DFT results

Crystal	Space group	Case	Method	Remark	Result
PtHfS2Se2	Cm	-	r²SCAN+rVV10	without LO-TO splitting	top zone-centre optical mode 360 cm-1
CuGaTe2	Pm	-1.6% biaxial strain in the (001) plane	r²SCAN+D3(BJ)	-	largest Ga–ligand distance in the first coordination shell 2.703 angstrom; perpendicular strain ε⊥ along the (001) normal 1.707 %